Crystal & Space group & System & Method & Remark & Result \\
\hline
polar orthorhombic (Pca21) Hf$_{0.5}$Zr$_{0.5}$O$_{2}$ with Ti on 12.5% of the cation sites & - & (001) film, +2% biaxial strain, Hf$_{14}$Zr$_{14}$Ti$_{4}$O$_{64}$ SQS cell, single domain, axis 1 = long axis, axis 3 ∥ P (fluorite reference) & DFT-LDA & not checked against measurements & second-order elastic constant C44 79 GPa; second-order elastic constant C55 61 GPa; second-order elastic constant C66 103 GPa \\
gas-phase dissociative electron attachment e⁻ + MoCl3(OMe) → MoCl2(OMe)⁻ + Cl & - & - & B2GP-PLYP-D3(BJ)//ωB97X-D3(BJ) & not checked against measurements & thermodynamic energy threshold E$_{thr}$ at 0 K 1.86 eV \\
bare monoclinic HfO2(-111) & - & reaction Hf* + ZrCl4(g) → [1 Zr in Hf's place]* + HfCl4(g) at a top Hf atom (originally bonded to 6 O), 1.31 nm² cell & r²SCAN+rVV10 & not checked against measurements & energy of reaction for the conversion 0.02 eV \\
diffusion of the interstitial C along the Σ5 (210)[001] symmetric tilt grain boundary in L12 Al3Sc & - & - & GGA-PBEsol & not checked against measurements & segregation energy referenced to the identical defect in bulk Al$_{3}$Sc (negative values favor segregation) -0.34 eV \\
Al(2,4-pentanedionato)(CH$_{3}$) adsorbed on the (111) face of Cu & - & acac: acetylacetonate & rev-vdW-DF2 & this method missed its lab check & formation energy (reference phases: Al(s), CH$_{4}$(g), H$_{2}$O(g), H$_{2}$(g)) 2.96 eV \\
free-standing (010) slab of nonpolar orthorhombic (Pbcn) ZrO$_{2}$ with 2 cation layers & - & hkl relative to a 5.0 Å × 5.6 Å × 5.2 Å cell, unpassivated & r²SCAN+rVV10 & not checked against measurements; the Pbcn crystal isn't quite a minimum; the film left that phase as it relaxed, and what it became depends on the search & average bond length d$_{avg}$ of surface O coordinated to 2 metal atoms 2.02 Å; avg. Bader charge of surface O (CN = 2) -1.27 e; average bond length d$_{avg}$ of surface O coordinated to 3 metal atoms 2.12 Å; avg. Bader charge of surface O (CN = 3) -1.33 e \\
amorphous SiOCN with 11 at.% H (Si$_{40}$O$_{40}$N$_{18}$C$_{10}$H$_{14}$ model) & - & one triplet O2 molecule, lowest-energy interstitial site of one cell, centre 2.8 Å from the nearest pristine host atom, shortest contact with the host O···H 2.66 Å, static configuration & r²SCAN+rVV10 & the glass is a bond-switching model; the search can miss sites where the gas takes an electron or reacts & highest harmonic frequency from the guest-only partial Hessian 1630 cm⁻¹; ω$_{harm}$ of the guest (2nd highest mode, fixed host) 80 cm⁻¹; 3rd largest harmonic wavenumber of the guest species with the host immobilized 80 cm⁻¹; 4th highest harmonic frequency of the guest (host atoms fixed) 70 cm⁻¹; 5th highest harmonic frequency of the guest (host atoms fixed) 50 cm⁻¹ \\
the reaction SiBrN(CH3)2* → N(CH3)2* + SiBr* on Si-terminated Mo3Si(110) & - & - & RPBE//rev-vdW-DF2 & not checked against measurements & ΔE$_{rxn}$ (species adsorbed separately) 0.22 eV \\
amorphous 1:1:4 indium-gallium-zinc oxide & - & defects: none & r²SCAN & such values missed their lab check; a learned potential made the glass & mean size of the quadrupole coupling C_Q of ⁶⁷Zn (highest of 4 quenched samples) 21.4 MHz; scatter (1σ) of the mean size of the quadrupole coupling C_Q of ⁶⁷Zn (over 4 quenched samples) 1.4 MHz; mean size of the quadrupole coupling C_Q of ⁷¹Ga (mean over 4 quenched samples) 15.0 MHz; mean size of the quadrupole coupling C_Q of ⁷¹Ga (lowest of 4 quenched samples) 13.8 MHz; mean size of the quadrupole coupling C_Q of ⁷¹Ga (highest of 4 quenched samples) 15.6 MHz; scatter (1σ) of the mean size of the quadrupole coupling C_Q of ⁷¹Ga (over 4 quenched samples) 0.8 MHz \\
oxidation of the Ge–Si bond in the SiGe cluster model Ge(OH)$_{2}$F-SiH$_{3}$ by H$_{2}$O$_{2}$ in aqueous solution & - & 3 more waters included explicitly, 1 mol dm⁻³ etchant, oxidation proceeds stepwise & ωB97M-V/SMD//B3LYP-D4 & this method missed its lab check & relative electronic energy of the pre-reactive complex (separated reactants set to zero) -37.2 kJ mol⁻¹; electronic energy of the first intermediate relative to the separated reactants (with the bond whole) -26.7 kJ/mol; electronic energy of TS2 (Ge-Si bond cleavage and H transfer) relative to the separated reactants -14.6 kJ mol⁻¹; electronic energy of the second intermediate relative to the separated reactants (with the bond broken and nothing in its place) -86.9 kJ/mol; ΔE$_{el}$ of the H-transfer transition state TS3 vs. separated reactants -88.3 kJ mol⁻¹; electronic energy of the third intermediate relative to the separated reactants (with the bond broken and nothing in its place) -101.8 kJ/mol \\
anatase (titanium dioxide) & - & point defect Ag$_{Ti}$ & r²SCAN & this charge state isn't settled & silver Bader net charge at a total defect charge of +3 1.40 e \\
zinc-blende ZnSe & F-43m & interstitial F & r²SCAN with HSE06 band edges & a lower state may be missing; the host's gap may be too narrow & (+1/−1) charge transition level above the VBM 0.31 eV; (+1/−1) charge transition level below the CBM 2.11 eV \\